DFT results

Crystal & Space group & Functional & Result \\
\hline
hexagonal Ti$_6$CrBi$_2$ & P$\bar{6}$2m & r2SCAN & average Bader volume of Ti 13.8 Å3; average Bader volume of Cr 22.9 Å3; average Bader volume of Bi 31.9 Å3 \\
tetragonal Cs$_2$MgSnS$_4$ & I$\bar{4}$ & r2SCAN+rVV10 & average Bader volume of Cs 37.7 Å3; average Bader volume of Mg 6.6 Å3; average Bader volume of Sn 18.8 Å3; average Bader volume of S 36.8 Å3 \\
ZnInGa & F-43m & r2SCAN & average Bader volume of Zn 17.2 Å3; average Bader volume of In 23.6 Å3; average Bader volume of Ga 21.3 Å3 \\
cubic BaSi$_6$ & Im$\bar{3}$m & r2SCAN & average Bader volume of Ba 28.2 Å3; average Bader volume of Si 20.9 Å3 \\
hexagonal SrRh$_6$SiAs$_3$ & P$\bar{6}$m2 & r2SCAN & average Bader volume of Sr 15.8 Å3; average Bader volume of Rh 16.1 Å3; average Bader volume of Si 9.7 Å3; average Bader volume of As 16.1 Å3 \\
monoclinic C$_{12}$H$_{12}$Br$_2$CuN$_2$ & C2/c & r2SCAN+rVV10 & average Bader volume of N 12.9 Å3; average Bader volume of H 6.1 Å3; average Bader volume of Cu 11.5 Å3; average Bader volume of C 9.9 Å3; average Bader volume of Br 36.7 Å3 \\
rhombohedral Tl$_2$SrMgCl$_6$ & R$\bar{3}$ & r2SCAN+rVV10 & average Bader volume of Tl 32.8 Å3; average Bader volume of Sr 18.3 Å3; average Bader volume of Mg 5.4 Å3; average Bader volume of Cl 31.9 Å3 \\
triclinic Ce$_9$YO$_{20}$ & P$\bar{1}$ & r2SCAN & average Bader volume of Ce 14.9 Å3; average Bader volume of Y 12.1 Å3; average Bader volume of O 12.7 Å3 \\
trigonal SrBiTeO$_6$ & P$\bar{3}$1c & r2SCAN & average Bader volume of Sr 18.1 Å3; average Bader volume of Bi 16.3 Å3; average Bader volume of Te 8.7 Å3; average Bader volume of O 16.3 Å3 \\
monoclinic K$_2$NaInBr$_6$ & P2$_1$/c & r2SCAN+rVV10 & average Bader volume of K 21.7 Å3; average Bader volume of Na 9.4 Å3; average Bader volume of In 15.1 Å3; average Bader volume of Br 39.9 Å3 \\
rhombohedral CaLa$_2$Ni$_9$ & R3m & r2SCAN & average Bader volume of Ca 12.1 Å3; average Bader volume of La 19.6 Å3; average Bader volume of Ni 14.0 Å3 \\
orthorhombic Ba$_5$Fe$_4$S$_{11}$ & Pmn2$_1$ & r2SCAN+rVV10 & average Bader volume of Ba 26.6 Å3; average Bader volume of Fe 11.6 Å3; average Bader volume of S 30.4 Å3 \\
orthorhombic Ba$_2$AlGe$_2$ & Ibam & r2SCAN & average Bader volume of Ba 31.4 Å3; average Bader volume of Al 10.9 Å3; average Bader volume of Ge 43.5 Å3 \\
GdRu2P2 & I4/mmm & r2SCAN & average Bader volume of Gd 16.1 Å3; average Bader volume of Ru 15.9 Å3; average Bader volume of P 15.4 Å3 \\
hexagonal Hf$_6$RhIn$_2$ & P$\bar{6}$2m & r2SCAN & average Bader volume of Hf 18.6 Å3; average Bader volume of Rh 25.2 Å3; average Bader volume of In 27.3 Å3 \\
rhombohedral CsNpF$_6$ & R$\bar{3}$ & r2SCAN+U & average Bader volume of Cs 35.5 Å3; average Bader volume of Np 15.0 Å3; average Bader volume of F 17.2 Å3 \\